DFT results

## ordered GeSe$_{0.5}$Te$_{0.5}$ (Pmn2$_1$)
r2SCAN results
harmonic mean of the directional hole effective masses: 0.215 m₀

## Rb4PtPdF12 (R-3m), at 6 GPa
PBE results
remark: doubtful
harmonic mean of the directional hole effective masses: 8.890 m₀

## Ag2TaNbO6 (R3)
PBEsol results
harmonic mean of the directional hole effective masses: 1.723 m₀

## orthorhombic silicon disulfide (Ibam)
LDA results
harmonic mean of the directional hole effective masses: 1.463 m₀

## Au1 In1 Na6 S4 (R-3)
PBE results
remark: doubtful
harmonic mean of the directional hole effective masses: 1.080 m₀

## Cu1 Ge2 Na2 O6 (P2$_1$/c)
PBE results
remark: doubtful
harmonic mean of the directional hole effective masses: 9.107 m₀

## La1 O6 Sc2 Y1 (P3m1)
PBEsol results
harmonic mean of the directional hole effective masses: 1.233 m₀

## ordered Hf$_{0.75}$Zr$_{0.25}$O$_2$ (Cmmm), under 15 GPa pressure
optB88-vdW results
remark: doubtful
harmonic mean of the directional hole effective masses: 0.728 m₀

## HfSi3O8 (P3)
RPBE results
harmonic mean of the directional hole effective masses: 1.520 m₀

## GeSiN2O (P21), +0.75% biaxial strain in the (100) plane
r2SCAN results
remark: doubtful
harmonic mean of the directional hole effective masses: 5.951 m₀

## Na2TeO3 (Pma2), +1.5% uniaxial strain along [100], other dimensions held
PBEsol results
harmonic mean of the directional hole effective masses: 1.812 m₀
total energy per atom referenced to zero strain: 1.048 meV atom⁻¹
stress along the uniaxial loading direction (positive for tension): 1.387 GPa

## S (P3121)
r2SCAN results
remark: doubtful: it relaxed to a cell whose proportions differ from the given one's by over 8%
harmonic mean of the directional hole effective masses: 1.049 m₀

## Mg1 Mn1 Te2 (Cm)
AM05 results
remark: doubtful
harmonic mean of the directional hole effective masses: 0.614 m₀

## ordered Ge$_{0.25}$Si$_{0.75}$ (P3m1)
PBEsol results
remark: doubtful: the gap is so narrow that the bands may be inverted
harmonic mean of the directional hole effective masses: 0.203 m₀

## ordered PbZr$_{0.5}$Ti$_{0.5}$O$_3$ (Cm)
mBJ results
harmonic mean of the directional hole effective masses: 0.671 m₀

## ordered Mg$_{0.5}$Zn$_{0.5}$O (P-3m1), uniaxial ε_[11-20] = +2.4%, ε$_⊥$ = 0
r2SCAN results
harmonic mean of the directional hole effective masses: 1.335 m₀
total energy per atom referenced to zero strain: 5.309 meV atom⁻¹
stress along the uniaxial loading direction (positive for tension): 7.264 GPa

## ordered SrHf$_{0.5}$Ti$_{0.5}$O$_3$ (Amm2)
LDA results
harmonic mean of the directional hole effective masses: 1.300 m₀

## Ba1 O6 Pb1 Ti2 (I4mm)
PBEsol results
harmonic mean of the directional hole effective masses: 0.855 m₀

## Ba2SnTiO6 (P4/mmm), +3% uniaxial strain along [100]
PBE results
remark: doubtful
harmonic mean of the directional hole effective masses: 1.155 m₀

## ordered Ba$_{0.5}$Sr$_{0.5}$Hf$_{0.5}$Ti$_{0.5}$O$_3$ (Pmmm)
AM05+U results
remark: doubtful
harmonic mean of the directional hole effective masses: 1.195 m₀

## Ga1 O3 Y1 (C2/m)
r2SCAN results
remark: doubtful
harmonic mean of the directional hole effective masses: 2.013 m₀

## K6 S4 Zn1 (P6$_3$mc)
r2SCAN+D3(BJ) results
remark: doubtful
harmonic mean of the directional hole effective masses: 1.561 m₀

## beta-cuprous mercuric iodide
PBE results
harmonic mean of the directional hole effective masses: 0.444 m₀

## ScBi2FeO6 (R3), +2% biaxial strain in the (0001) plane, other dimensions held
PBEsol results
remark: not the ground state; doubtful
harmonic mean of the directional hole effective masses: 2.963 m₀